Computed values

Ge₃S₄Se₂ (space group #156) by r²SCAN+D3(BJ) (remark: without LO-TO splitting) => top zone-centre optical mode 398 1/cm